When a substitutional Ir impurity at the Ga site (Ir_{Ga}) in ordered Ga0.5Al0.5Sb (P-4m2) (ordered alloy) is calculated with r2SCAN+rVV10, the iridium Bader net charge at a total defect charge of +1 is -0.66 e.